DFT results

transition-state theory on rev-vdW-DF2//r2SCAN+rVV10 predicts that the etch step (*N)2(*NH)SiH + HF(g) + HF(g) → (*N)(*NH)SiHF + *NH + HF(g) (HF breaking the Si-N back bond (to *N), with a second HF as the proton's relay) on β-Si₃N₄(0001) with 6.0 NH and 6.0 Si-H per nm² (1.50 nm² cell) (remark: r2SCAN+rVV10 missed its lab check on barriers; the products lie above the transition state) has a log10 of the rate constant in s⁻¹ for reaction from the adsorbed state at 25 °C of -2.6, a log10 of the rate constant in s⁻¹ for reaction from the adsorbed state at 250 °C of 3.7 and a log10 of the rate constant in s⁻¹ for reaction from the adsorbed state at 600 °C of 7.0.

transition-state theory on r2SCAN+rVV10 gives the reaction WCl5 → WCl4* + Cl* (dissociative adsorption) on clean platinum (111) surface (1.07 nm² cell) (remark: this method missed its lab check on barriers; its electronic state is in doubt) a log10 of the rate constant in s⁻¹ from the adsorbed state at 100 °C of 10.1, a log10 of the rate constant in s⁻¹ from the adsorbed state at 200 °C of 10.8, a log10 of the rate constant in s⁻¹ from the adsorbed state at 300 °C of 11.2 and a log10 of the rate constant in s⁻¹ from the adsorbed state at 400 °C of 11.5.

transition-state theory on RPBE//r2SCAN+rVV10 predicts that the reaction O-Y(C5H5)2* + H2O → O-Y(C5H5)(OH)* + CpH (co-reactant's ligand exchange; following O-H* + YCp3 → O-Y(C5H5)2* + CpH; the grafted Y is bonded to one O and one OH of the surface) on OH-terminated α-cristobalite SiO₂(101) with 4.9 OH nm⁻² as single silanols (1.63 nm² cell) (remark: r2SCAN+rVV10 missed its lab check on barriers) has a log10 of the rate constant (s⁻¹) for reaction from the adsorbed state at 400 °C of 5.2.

transition-state theory on RPBE//r2SCAN+rVV10 predicts that the reaction O-SiHCl2* + H2O → O-SiHCl(OH)* + HCl (co-reactant's ligand exchange; following O-H* + SiHCl3 → O-SiHCl2* + HCl; the grafted Si is bonded to one O of the surface) on amorphous InGaZnO₄ with 6.9 OH/nm² (1.16 nm² cell) (remark: r2SCAN+rVV10 missed its lab check on barriers; a higher saddle may lie on the way; a lower path may exist; one patch of a glass that a learned potential made) has a log10 of the rate constant in s⁻¹ from the adsorbed state at 300 °C of -0.4.

transition-state theory on r2SCAN+rVV10 gives the reaction GaMe3 → GaMe2* + Me* (dissociative adsorption) on clean tantalum (110) surface (1.23 nm² cell) (remark: this method missed its lab check on barriers) a log10 of the rate constant in s⁻¹ from the adsorbed state at 100 °C of 11.6, a log10 of the rate constant in s⁻¹ from the adsorbed state at 200 °C of 11.9, a log10 of the rate constant in s⁻¹ from the adsorbed state at 300 °C of 12.0 and a log10 of the rate constant in s⁻¹ from the adsorbed state at 400 °C of 12.1.

transition-state theory on HSE06-D3(BJ)//r2SCAN+rVV10 gives the etch step (*Ge)(*GeH)(*Si)Si(OH) + HF(g) + H2O(g) → (*GeH)(*Si)SiF(OH) + *GeH + H2O(g) (HF breaking the Si-Ge back bond, with H2O as the proton's relay) on dimerized Si₀.₅Ge₀.₅(100) with OH at the Si end and H at the Ge end of each dimer, on alternating sides of the row (at the Si that starts bonded to O at 1.66, Si at 2.36, Ge at 2.39 and Ge at 2.47 Å, whose 2.39 Å bond breaks, 1.22 nm² cell) (remark: r2SCAN+rVV10 missed its lab check on barriers; one random arrangement of the alloy) a log10 of the rate constant in s⁻¹ for reaction from the adsorbed state at 600 °C of 0.8.

transition-state theory on RPBE//r2SCAN+rVV10 gives the etch step *NiBr + *Br → NiBr2(g) (the Ni is an adatom, and takes Br from the terrace) on Ni(111) with 1.2 Br per nm² on its terrace (0.83 nm² cell) (remark: not checked against measurements; a higher saddle may lie on the way; the products lie above the transition state) a log10(k [s⁻¹]) of the activated step at 25 °C of 11.5, a log10(k [s⁻¹]) of the activated step at 250 °C of 12.0 and a log10(k [s⁻¹]) of the activated step at 600 °C of 12.2.

transition-state theory on r2SCAN+rVV10 gives the reaction AlCl2* → AlCl* + Cl* (decomposition of an adsorbed fragment; the group's Cl moves to a surface Si atom that is three or more bonds from its site) at neighbouring atoms of two dimers in one row (Si-AlCl2 and Si-Cl) on otherwise clean silicon(001) with the 2×1 reconstruction (2.36 nm² cell) (remark: this method missed its lab check on barriers; a higher saddle may lie on the way; the surface rearranged as it relaxed) a decadic logarithm of the unimolecular rate constant in s⁻¹ for barrier crossing at 400 °C of 11.1, a decadic logarithm of the unimolecular rate constant in s⁻¹ for barrier crossing at 600 °C of 11.3, a decadic logarithm of the unimolecular rate constant in s⁻¹ for barrier crossing at 800 °C of 11.4 and a decadic logarithm of the unimolecular rate constant in s⁻¹ for barrier crossing at 1000 °C of 11.5.

transition-state theory on HSE06-D3(BJ)//r2SCAN+rVV10 predicts that the reaction C2H5* + H* → C2H6(g) (recombinative desorption) at two top atoms that face each other across a trough (Ga-C2H5 and N-H) on otherwise clean (101̄0)-oriented GaN surface (1.32 nm² cell) (remark: r2SCAN+rVV10 missed its lab check on barriers) has a log10 of the rate coefficient in s⁻¹ for crossing the barrier from the path's starting point at 700 °C of 5.5, a log10 of the rate coefficient in s⁻¹ for crossing the barrier from the path's starting point at 900 °C of 6.8 and a log10 of the rate coefficient in s⁻¹ for crossing the barrier from the path's starting point at 1100 °C of 7.7.

transition-state theory on r2SCAN+rVV10 gives the reaction F* + H* → HF(g) (recombinative desorption) at the two atoms of one dimer (Ge-F and Ge-H) on 2×1-reconstructed Ge(001), otherwise H-terminated (2.56 nm² cell) (remark: this method missed its lab check on barriers) a common logarithm of the reaction rate constant over the barrier (s⁻¹) at T = 300 °C of -2.0, a common logarithm of the reaction rate constant over the barrier (s⁻¹) at T = 400 °C of 0.3 and a common logarithm of the reaction rate constant over the barrier (s⁻¹) at T = 500 °C of 2.0.

transition-state theory on rev-vdW-DF2//r2SCAN+rVV10 gives the reaction Bi (second layer) + Si (top layer) → Bi (top layer) + Si (second layer) (direct exchange between the top two layers; the two bonded atoms swap places directly, with no adatom or vacancy to help) on clean Si(001)-2×1 at an in-plane strain of +1.5% (2.44 nm² cell) (remark: not checked against measurements; a bare dimer is flat rather than buckled in some state; on this stretched face a flat dimer may be lower) a log₁₀ of the first-order rate constant for crossing the barrier from an intermediate, in s⁻¹, at 400 °C of 6.9, a log₁₀ of the first-order rate constant for crossing the barrier from an intermediate, in s⁻¹, at 600 °C of 8.3, a log₁₀ of the first-order rate constant for crossing the barrier from an intermediate, in s⁻¹, at 800 °C of 9.2 and a log₁₀ of the first-order rate constant for crossing the barrier from an intermediate, in s⁻¹, at 1000 °C of 9.8.

transition-state theory on r2SCAN+rVV10 gives the reaction O-H* + B(OEt)3 → O-B(OEt)2* + EtOH (first ligand exchange) on α-Al₂O₃(0001) hydroxylated to 15.3 bridging OH/nm² (1.37 nm² cell) (remark: this method missed its lab check on barriers; the products lie above the transition state) a log10 of the rate constant (s⁻¹) for reaction from the adsorbed state at 100 °C of 6.7, a log10 of the rate constant (s⁻¹) for reaction from the adsorbed state at 200 °C of 8.0, a log10 of the rate constant (s⁻¹) for reaction from the adsorbed state at 300 °C of 8.8 and a log10 of the rate constant (s⁻¹) for reaction from the adsorbed state at 400 °C of 9.4.

transition-state theory on rev-vdW-DF2//r2SCAN+rVV10 gives the etch step *RuOCl + *Cl → RuOCl2(g) (the Ru is an adatom, and takes Cl from the terrace) on Ru(10-10) with 1.1 Cl per nm² on its terrace (0.92 nm² cell) (remark: not checked against measurements; its electronic state is in doubt; r2SCAN+rVV10's magnetism here may be an artefact; the products lie above the transition state) a log10(k [s⁻¹]) of the activated step at 25 °C of 5.0, a log10(k [s⁻¹]) of the activated step at 250 °C of 8.3 and a log10(k [s⁻¹]) of the activated step at 600 °C of 10.0.

transition-state theory on r2SCAN+rVV10 gives the reaction C2H5* + H* → C2H6(g) (recombinative desorption) at a threefold atom at the trench's edge and the dimer atom that it bears (Ga-C2H5 and As-H) on β2(2×4) GaAs (001) slab with an otherwise bare surface (2.55 nm² cell) (remark: this method missed its lab check on barriers; a higher saddle may lie on the way; the surface rearranged as it relaxed) a common logarithm of the reaction rate constant over the barrier (s⁻¹) at T = 400 °C of 0.9, a common logarithm of the reaction rate constant over the barrier (s⁻¹) at T = 550 °C of 3.2 and a common logarithm of the reaction rate constant over the barrier (s⁻¹) at T = 700 °C of 4.7.

transition-state theory on rev-vdW-DF2//r2SCAN+rVV10 gives the reaction O-H* + GaCl3 → O-GaCl2* + HCl (first ligand exchange) on hydroxylated m-HfO₂(1̄11) slab carrying 2.3 terminal OH and 2.3 bridging OH groups per square nanometre (1.31 nm² cell) (remark: r2SCAN+rVV10 missed its lab check on barriers; a higher saddle may lie on the way; the products lie above the transition state) a log10 of the rate constant (s⁻¹) for reaction from the adsorbed state at 100 °C of -3.9, a log10 of the rate constant (s⁻¹) for reaction from the adsorbed state at 200 °C of -0.5, a log10 of the rate constant (s⁻¹) for reaction from the adsorbed state at 300 °C of 1.8 and a log10 of the rate constant (s⁻¹) for reaction from the adsorbed state at 400 °C of 3.3.

transition-state theory on RPBE//r2SCAN+rVV10 predicts that the reaction C2H5* + H* → C2H6(g) (recombinative desorption) at two top atoms that face each other across a trough (Ga-C2H5 and P-H) on (110)-oriented GaP surface, otherwise free of adsorbates (1.25 nm² cell) (remark: r2SCAN+rVV10 missed its lab check on barriers) has a decadic logarithm of the unimolecular rate constant in s⁻¹ for barrier crossing at 400 °C of 4.0, a decadic logarithm of the unimolecular rate constant in s⁻¹ for barrier crossing at 550 °C of 5.6 and a decadic logarithm of the unimolecular rate constant in s⁻¹ for barrier crossing at 700 °C of 6.7.

transition-state theory on HSE06-D3(BJ)//r2SCAN+rVV10 gives the reaction PH2* → PH* + H* (decomposition of an adsorbed fragment; the group's H moves to a surface C atom that is bonded to its site) at two bonded surface atoms (C-PH2 and bare C) on otherwise H-covered diamond(110) (1.07 nm² cell) (remark: r2SCAN+rVV10 missed its lab check on barriers) a decadic logarithm of the unimolecular rate constant in s⁻¹ for barrier crossing at 700 °C of 9.4, a decadic logarithm of the unimolecular rate constant in s⁻¹ for barrier crossing at 900 °C of 10.0 and a decadic logarithm of the unimolecular rate constant in s⁻¹ for barrier crossing at 1100 °C of 10.5.

transition-state theory on rev-vdW-DF2//r2SCAN+rVV10 gives the reaction OH* + H2O2 → OOH* + H2O (surface group's replacement) on hydroxylated bixbyite In2O3(111), with 3.4 bridging OH per nm² (1.78 nm² cell) (remark: not checked against measurements; a higher saddle may lie on the way; the barrier may be largely the molecule's release from another site; the products lie above the transition state; the saddle may be that of another motion) a log10 of the rate constant in s⁻¹ from the adsorbed state at 100 °C of 7.9, a log10 of the rate constant in s⁻¹ from the adsorbed state at 200 °C of 9.1, a log10 of the rate constant in s⁻¹ from the adsorbed state at 300 °C of 9.8 and a log10 of the rate constant in s⁻¹ from the adsorbed state at 400 °C of 10.4.

transition-state theory on rev-vdW-DF2//r2SCAN+rVV10 predicts that the ligand transfer F* + AlCl(CH3)2 → CH3* + AlFCl(CH3), which hands CH3 to the added Ga atom (originally bonded to 6 F) on (011̄2) surface of GaF₃ with one extra GaF₃ unit (2.01 nm² cell) (remark: r2SCAN+rVV10 missed its lab check on barriers; a higher saddle may lie on the way; a lower path may exist; the barrier may be largely the molecule's release from another site) has a log10 of the rate constant (s⁻¹) from the adsorbed state at 150 °C of -6.7, a log10 of the rate constant (s⁻¹) from the adsorbed state at 250 °C of -3.0 and a log10 of the rate constant (s⁻¹) from the adsorbed state at 350 °C of -0.5.

transition-state theory on HSE06-D3(BJ)//r2SCAN+rVV10 gives the reaction OH* + H2S → SH* + H2O (surface group's replacement) on hydroxylated anatase TiO2(001), with 4.7 terminal OH per nm² (1.28 nm² cell) (remark: not checked against measurements; the products lie above the transition state) a log10 of the rate constant in s⁻¹ from the adsorbed state at 300 °C of 4.7 and a log10 of the rate constant in s⁻¹ from the adsorbed state at 400 °C of 5.8.

transition-state theory on r2SCAN+rVV10 gives the reaction O-H* + SnCl4 → O-SnCl3* + HCl (first ligand exchange) on hydroxylated wurtzite ZnO(0001) bearing 5.6 bridging OH groups per nm² (1.08 nm² cell) (remark: this method missed its lab check on barriers; other bonds change too; the polar slab has an unscreened field; the products lie above the transition state) a log k (k in s⁻¹) for crossing the barrier from an intermediate, 100 °C of -5.3, a log k (k in s⁻¹) for crossing the barrier from an intermediate, 200 °C of -1.3, a log k (k in s⁻¹) for crossing the barrier from an intermediate, 300 °C of 1.3 and a log k (k in s⁻¹) for crossing the barrier from an intermediate, 400 °C of 3.2.

transition-state theory on r2SCAN+rVV10 gives the reaction SH* → S* + H* (decomposition of an adsorbed fragment; the group's H moves to a surface P atom that is three or more bonds from its site, and its S atom bonds to a surface In atom that is two bonds from its site) at two bonded surface atoms (In-SH and P-H) on otherwise clean (110)-oriented InP surface (1.47 nm² cell) (remark: this method missed its lab check on barriers) a log10 of the rate coefficient in s⁻¹ for crossing the barrier from the path's starting point at 400 °C of 8.0, a log10 of the rate coefficient in s⁻¹ for crossing the barrier from the path's starting point at 550 °C of 8.7 and a log10 of the rate coefficient in s⁻¹ for crossing the barrier from the path's starting point at 700 °C of 9.1.

transition-state theory on rev-vdW-DF2//r2SCAN+rVV10 gives the reaction AsH2C(CH3)3(g) → AsHC(CH3)3* + H* (dissociative adsorption; AsHC(CH3)3 goes to the In atom and H to the As atom) at two bonded surface atoms (bare In and bare As) on InAs(110) surface without adsorbates (1.57 nm² cell) (remark: r2SCAN+rVV10 missed its lab check on barriers) a log10 of the rate constant in s⁻¹ from the adsorbed state at 400 °C of 4.6, a log10 of the rate constant in s⁻¹ from the adsorbed state at 550 °C of 6.1 and a log10 of the rate constant in s⁻¹ from the adsorbed state at 700 °C of 7.1.